Calculated properties

DFT-r2SCAN predicts that Mg2Mn3Pt5 intermetallic (P4/m) has a V/N of 15 Å³/atom. DFT-r2SCAN predicts that copper iron oxide (CuFe3O6) (Pc) has a V/N of 10 Å³/atom. DFT-r2SCAN gives Os4EuSi2P2 (I4/mmm) a V/N of 15 Å³/atom. DFT-r2SCAN predicts that strontium zinc osmium oxide (SrZnOsO5) (C2/c) has a V/N of 13 Å³/atom.